At the r²SCAN+rVV10 level, ScAgAl in Amm2 shows a D(E) averaged from about 0.4 eV below to about 0.4 eV above EF of 0.633 states/eV per atom.

According to HSE06, CaMgInZn₂ in F222 has a D(E) averaged from about 0.4 eV below to about 0.4 eV above EF of 0.408 states/eV per atom, a highest phonon frequency at q = 0 for the cell used in the calculation of 243.7 cm-1 and an enthalpy of mixing ΔH_mix from the I4/mmm end members CaMg₂Zn₂ and CaIn₂Zn₂ of -35.76 meV/atom.

According to HSE06, Ta₄ZrVN₆ in P6̄ has a D(E) averaged from about 0.4 eV below to about 0.4 eV above EF of 0.131 states/eV per atom.

According to vdW-DF-cx, ZrNb₂ReS₈ in P3m1 has a D(E) averaged from about 0.4 eV below to about 0.4 eV above EF of 0.590 states/eV per atom and a maximum atom-resolved spin moment of 0.000 μB.

According to AM05, Ag4Pb2S2Te3Se in P1 has a D(E) averaged from about 0.4 eV below to about 0.4 eV above EF of 0.592 states/eV per atom.

According to r2SCAN, antiperovskite Sc₃AlC (remark: doubtful: the average over energy may be far from the value at the Fermi level itself, and can even change the other way) has a D(E) averaged from about 0.4 eV below to about 0.4 eV above EF of 0.267 states/eV per atom.

At the vdW-DF3-opt2 level, CuSe in C2/m shows a D(E) averaged from about 0.4 eV below to about 0.4 eV above EF of 0.411 states/eV per atom.

According to r2SCAN, PdSe₅ in P2/m has a D(E) averaged from about 0.4 eV below to about 0.4 eV above EF of 0.351 states/eV per atom and a highest phonon frequency at q = 0 for the cell used in the calculation of 232.8 cm-1.

At the HSE06 level, Zr₄C₃P in Pm3̄m shows a D(E) averaged from about 0.4 eV below to about 0.4 eV above EF of 0.179 states/eV per atom.

At the SCAN level, Sc₂NS in R3̄m shows a D(E) averaged from about 0.4 eV below to about 0.4 eV above EF of 0.320 states/eV per atom.

At the BEEF-vdW level, ScZn2 in P6/mmm shows a D(E) averaged from about 0.4 eV below to about 0.4 eV above EF of 0.738 states/eV per atom.

At the r²SCAN+D3(BJ) level, Ba₆InGaO₁₀ in I4̄2m (under biaxial strain of -1.5% in the (001) plane) shows a D(E) averaged from about 0.4 eV below to about 0.4 eV above EF of 1.034 states/eV per atom, an energy relative to the unstrained structure of 2.767 meV/atom and a ⟨σ∥⟩ (tension positive) of -1.761 GPa.

According to r²SCAN+SOC, Ta₄Au in I4/m has a D(E) averaged from about 0.4 eV below to about 0.4 eV above EF of 0.828 states/eV per atom.

According to PBEsol, Ta₆Ni₃Pt in Amm2 (remark: doubtful: it relaxed to a cell whose proportions differ from the given one's by over 8%) has a D(E) averaged from about 0.4 eV below to about 0.4 eV above EF of 0.803 states/eV per atom, a highest phonon frequency at q = 0 for the cell used in the calculation of 208.8 cm-1 and an enthalpy of mixing ΔH_mix from the I4/mmm end members Ta₃Ni₂ and Ta₃Pt₂ of -0.421 meV/atom.

According to PBEsol, TiNiPd₂ in P4/mmm has a D(E) averaged from about 0.4 eV below to about 0.4 eV above EF of 0.814 states/eV per atom, a highest phonon frequency at q = 0 for the cell used in the calculation of 263.0 cm-1 and an enthalpy of mixing ΔH_mix from the Pm3̄m end members TiNi₃ and TiPd₃ of 31.62 meV/atom.

At the HSE06 level, TaVIr6Al4 in I4/mmm shows a D(E) averaged from about 0.4 eV below to about 0.4 eV above EF of 0.252 states/eV per atom.

According to r2SCAN, Al4N2PAs in I-42m has a D(E) averaged from about 0.4 eV below to about 0.4 eV above EF of 0.138 states/eV per atom and a highest phonon frequency at q = 0 for the cell used in the calculation of 543.5 cm-1.

According to r²SCAN+SOC, CaZn₂Ge₂ in Fmmm has a D(E) averaged from about 0.4 eV below to about 0.4 eV above EF of 0.239 states/eV per atom.

At the LDA level, BaCuSn3 in I4mm shows a D(E) averaged from about 0.4 eV below to about 0.4 eV above EF of 0.318 states/eV per atom.

At the HSE12s level, Mg4ZnCd3In4 in P-43m shows a D(E) averaged from about 0.4 eV below to about 0.4 eV above EF of 0.340 states/eV per atom, a highest phonon frequency at q = 0 for the cell used in the calculation of 199.0 cm-1 and an enthalpy of mixing ΔH_mix from the F4̄3m end members MgZnIn and MgCdIn of -2.468 meV/atom.

At the HSEsol+SOC level, Ba3HfTi2P6 in C2/m shows a D(E) averaged from about 0.4 eV below to about 0.4 eV above EF of 0.160 states/eV per atom and an enthalpy of mixing ΔH_mix from the R3̄m end members BaTiP₂ and BaHfP₂ of 9.710 meV/atom.

At the HSE06 level, Ga2AlN2Sb in P3m1 shows a D(E) averaged from about 0.4 eV below to about 0.4 eV above EF of 0.147 states/eV per atom.

According to PBEsol, TiNb₄ in Fmmm has a D(E) averaged from about 0.4 eV below to about 0.4 eV above EF of 1.446 states/eV per atom.

At the HSE06 level, Nb₆TeSe in Pm3̄ shows a D(E) averaged from about 0.4 eV below to about 0.4 eV above EF of 0.450 states/eV per atom, a G_VRH of 94.77 GPa, a Young's modulus (Voigt–Reuss–Hill average) of 240.7 GPa, a highest phonon frequency at q = 0 for the cell used in the calculation of 284.8 cm-1, an enthalpy of mixing ΔH_mix from the Pm3̄n end members Nb₃Te and Nb₃Se of 17.17 meV/atom and a νH of 0.270.